{"compound": "cuprite (Cu2O)", "system": "complex formed by an interstitial hydrogen atom and nitrogen incorporated on the oxygen sublattice, charge 0, Cs symmetry, local vibrational mode: the 5th highest of 5, in a phonon gap", "method": "r²SCAN", "remark": "its lab check passed, but had no case like this; the structure may be metastable in r2SCAN", "ω_harm [1/cm]": 492, "harmonic wavenumber with deuterium substituted for the hydrogen atom of the defect [1/cm]": 467, "harmonic frequency ω with nitrogen-15 substituted for the defect's nitrogen-14 atom [1/cm]": 481}
{"compound": "amorphous In-Ga-O with In:Ga = 2:1", "system": "O atom (bonded to 3 In and 1 Ga at 2.11 to 2.32 Å), defect-free, melt-quenched sample 7", "method": "r2SCAN with semicore states", "remark": "such values missed their lab check; a learned potential made the glass", "oxygen-17 quadrupolar coupling C_Q [MHz]": -2.50}
{"compound": "O vacancy with 2 of its neighboring O swapped for 2 N, near the a-SiO2/a-InGaZnO4 interface", "system": "distance from interface 1 into the amorphous SiO2: 0.3 Å", "method": "HISS", "remark": "one site in one model; a metastable level in HSE06; involves a charge at which two N have bonded as N2 or its anion; includes a wider rearrangement of the stack; an unsure charge correction; the same calculation in HSE06 missed its lab check", "defect level (+6/+5) above EV of a-InGaZnO4 [eV]": 1.45}
{"compound": "the gas-phase ligand exchange Ta(CH3)3Cl2 + Zn(C2H5)2 → Ta(C2H5)(CH3)3Cl + Zn(C2H5)Cl", "method": "ωB97X-D3(BJ)", "bond length r(Ta–Cl) (reactant 1, reacting bond) [Å]": 2.33, "BO_Mayer(Ta–Cl) of the reacting bond in reactant 1": 1.11, "Hirshfeld charge q_Ta in reactant 1 [e]": 0.68, "r(Zn-C) for the reacting bond of reactant 2 [Å]": 1.96, "MBO of the reacting Zn–C bond in reactant 2": 0.97, "Hirshfeld charge on Zn in the second reactant [e]": 0.48}
{"compound": "the reaction Si2Cl6* → 2 SiCl3* on Ni/Si-terminated NiSi(111) precovered with 1.9 dmap per nm²", "system": "1.54 nm² cell, dmap: 1-dimethylamino-2-propoxide", "method": "r2SCAN+rVV10//rev-vdW-DF2", "remark": "the same calculation in rev-vdW-DF2 missed its lab check on clean surfaces' barriers; the layer has a lower arrangement that the search missed; only an estimate, as no saddle converged; the clean surface's cell may differ in width; the clean surface's value is doubtful", "transition-state energy relative to that on the clean surface, both referenced to the gas phase [eV]": 0.97}
{"compound": "polar o-ZrO2 with 6.25% of the cations replaced by La and 1.56% of the O sites left vacant as compensation", "system": "polar-phase (001) in-plane lattice, ε∥ = -2%, this phase in its lowest-energy epitaxial orientation, single quasirandom Zr30La2O63 supercell", "method": "r2SCAN+rVV10", "cell volume per cation [Å3]": 34.45, "σin-plane, mean (+ tensile, − compressive) [GPa]": -1.1}
{"compound": "gaseous TeI4", "system": "name: tellurium tetraiodide", "method": "binary-encounter-Bethe (BEB) theory on G0W0 levels//ωB97X-D3(BJ)", "remark": "not checked against measurements", "kiz (Maxwellian, Te = 2 eV) [m³/s]": 2.1e-15, "kiz (Maxwellian, Te = 3 eV) [m³/s]": 1.3e-14, "kiz (Maxwellian, Te = 5 eV) [m³/s]": 6.8e-14, "kiz (Maxwellian, Te = 10 eV) [m³/s]": 2.7e-13}
{"compound": "otherwise clean GaAs(110)", "system": "reaction H* + H* → H2(g) (recombinative desorption) at two top atoms that face each other across a trough (Ga-H and As-H), 1.35 nm² cell", "method": "ωB97M-V//r2SCAN+rVV10", "remark": "not checked against measurements", "energy change of reaction, final state = separated products [eV]": -0.19, "energy of reaction to the adsorbed products (desorption not included) [eV]": -0.30, "desorption energy of the gaseous product [eV]": 0.12}
{"compound": "HfZrO4", "space_group": "Pc", "system": "Ta on Hf's site next to Y on Hf's site, an ordered alloy, in its lowest form at each charge", "method": "DD-r2SCAN", "remark": "not checked against measurements", "relaxation volume in charge state 0 [Å3]": 3.5, "formation energy sensitivity to equibiaxial tensile strain in the (001) plane for the defect with charge 0, ∂E_form/∂ε [meV/%]": -66, "∂E_form/∂ε for [100] uniaxial loading with free lateral relaxation, tensile strain positive, charge 0 [meV/%]": -21}
{"compound": "pristine (111) facet of Pt", "system": "ordered monolayer of the carboxylic acid C13H10O2 (R-COOH → RCOO* + ½ H2, R = biphenyl-4-yl), areal density 4.28 nm⁻², 2-molecule supercell", "method": "rev-vdW-DF2", "remark": "this kind of calculation missed its lab check; such changes were mostly too negative", "coating-induced work function change [eV]": -2.34}
{"compound": "the reactant complex of the gas-phase abstraction Ru(cymene)(tmm) + CH3 → Ru(cyclo[C(CH(CH3)2)CHCHC(CH2)CHCH])(tmm) + CH4", "system": "doublet; cymene: p-cymene, tmm: trimethylenemethane", "method": "ωB97M-V//ωB97X-D3(BJ)", "remark": "not checked against measurements", "H − H(separated reactants) at 298 K [kJ mol⁻¹]": -5.1}
{"compound": "rutile SnO2", "space_group": "P42/mnm", "system": "Fe on Sn's site, charge -1, 5 unpaired electrons", "method": "r²SCAN", "Fe-O bond length (4 nearest O atoms) [Å]": 2.04, "Fe–O bond-stretching force constant (4 nearest O neighbours) [eV/Å²]": 2.4, "d(Fe–O) for the 5th–6th nearest O atoms [Å]": 2.04, "k_stretch(Fe–O) for the 5th–6th nearest O [eV/Å²]": 2.0}